Calculated properties

* hydroxylated monoclinic HfO2(-111), with 2.3 terminal OH, 2.3 bridging OH and 2.3 H2O per nm², one impact of a neutral 50 eV Ar atom, incident along the normal, on a line that passes 1.16 Å from H 0.2 Å above the top and 1.18 Å from O 0.3 Å below the top, slab at 0 K, depths below the host's highest atom, negative above it: r²SCAN molecular dynamics (remark: one trajectory, not a mean) instantaneous penetration depth of the projectile at 28 fs 0.83 Å, instantaneous penetration depth of the projectile at 34.3 fs 1.45 Å, instantaneous penetration depth of the projectile at 43.5 fs 1.94 Å, instantaneous penetration depth of the projectile at 68.4 fs 1.41 Å, instantaneous penetration depth of the projectile at 108.6 fs -0.61 Å, instantaneous penetration depth of the projectile at 137.6 fs -2.15 Å